Calculated properties

formula; symmetry; method; result
Cr1 I6 W1; R3; r²SCAN+rVV10; "maximum local magnetic moment 3.22 μB; magnetization 0.25 T; ferromagnetic stabilization energy relative to the lowest competing magnetic order 5 meV per magnetic atom"
Cs2CoF5; P4/mmm; r²SCAN+U; "maximum local magnetic moment 3.12 μB; magnetization 0.00 T; ferromagnetic stabilization energy relative to the lowest competing magnetic order -58 meV per magnetic atom"
PbEu3S4; Cmmm; r²SCAN+rVV10; "maximum local magnetic moment 6.80 μB; magnetization 1.20 T; Fermi-level spin polarization magnitude 100 %; ferromagnetic stabilization energy relative to the lowest competing magnetic order 11 meV per magnetic atom"
Cl1 Cr2 S2; Pnma; r²SCAN+rVV10; "maximum local magnetic moment 3.36 μB; magnetization 0.88 T; Fermi-level spin polarization magnitude 100 %; ferromagnetic stabilization energy relative to the lowest competing magnetic order 5 meV per magnetic atom"